First-principles data

Crystal	Space group	Method	Result
Mg2Zn5Al2O14H14Br4Cl2F4	P1	r2SCAN+rVV10	crystal density 3.25 g cm⁻³; energy relative to competing phases 31 meV atom⁻¹; cohesive energy per atom 3.92 eV per atom
Sn2Ca5Ge2Te3	P4/mmm	r²SCAN	crystal density 4.60 g cm⁻³; energy relative to competing phases 139 meV atom⁻¹; cohesive energy per atom 3.73 eV per atom; density of states at the Fermi energy 0.31 per eV per atom